Compound & Space group & Functional & Reflectivity at 450 nm [%] & Reflectivity at 550 nm [%] & Reflectivity at 633 nm [%] & Reflectivity at 650 nm [%] \\
\hline
MgIn15Bi4 & P4/mmm & r²SCAN+rVV10 & 80 & 81 & 82 & 82 \\
intermetallic Mg$_{12}$Pd$_{6}$Ga & R$\bar{3}$ & r2SCAN & 61 & 68 & 72 & 73 \\
intermetallic Mg$_{3}$Zn$_{3}$Ga$_{8}$ & Immm & r2SCAN & 77 & 76 & 76 & 75 \\
intermetallic TiNi$_{6}$Cu & P4/mmm & r2SCAN & 65 & 67 & 68 & 68 \\
intermetallic Sc$_{2}$ZrAg$_{6}$ & C2/m & r2SCAN & 48 & 51 & 53 & 53 \\
La$_{4}$GaTe$_{2}$Se & P2/m & r²SCAN+rVV10 & 23 & 29 & 31 & 32 \\
CaIr$_{4}$As$_{12}$ (calcium iridium arsenide) & Im$\bar{3}$ & r2SCAN & 47 & 48 & 43 & 42 \\
intermetallic Ti$_{3}$Rh$_{2}$Sn$_{3}$ & P$\bar{6}$2m & r2SCAN & 49 & 54 & 55 & 56 \\
Y$_{8}$GeBi$_{3}$Te$_{4}$ & R$\bar{3}$m & r²SCAN+rVV10 & 33 & 36 & 34 & 33 \\
intermetallic TiCoZnAl & F$\bar{4}$3m & r2SCAN & 49 & 53 & 51 & 51 \\
CaLa2PdPt2Sn3 & Amm2 & r2SCAN & 47 & 50 & 56 & 58 \\
Ti$_{6}$CTe & R$\bar{3}$m & r2SCAN & 54 & 57 & 55 & 54 \\
Y$_{3}$Mg$_{3}$PdCuGa & P$\bar{6}$ & r2SCAN & 59 & 67 & 57 & 57 \\
Rb$_{2}$Zn$_{3}$ScF$_{12}$ (rubidium zinc scandium fluoride) & R$\bar{3}$m & r2SCAN & 2 & 3 & 3 & 3 \\
intermetallic Ba$_{2}$Pd$_{4}$ZnSn$_{3}$ & P$\bar{4}$m2 & r2SCAN & 38 & 62 & 63 & 63 \\
intermetallic Zr$_{3}$AgGa$_{3}$ & C2/m & r2SCAN & 42 & 45 & 50 & 51 \\